Calculations on TaK$_{2}$SbO$_{6}$ (P4/mmm) with PBEsol yield a m$_{e}$* of 0.24 mₑ.